DFT results

compound  space group  method  total magnetic moment per atom [Bohr magnetons per atom]
PdNi4  I4/mmm  HISS  0.76
Rh3Co4Ti  Pmm2  PBEsol  0.56